Computed values

crystal, space group, case, functional, minimum Y–Y separation [angstrom]
YIn7P8, P4/mmm, far pair, r2SCAN meta-GGA, 5.557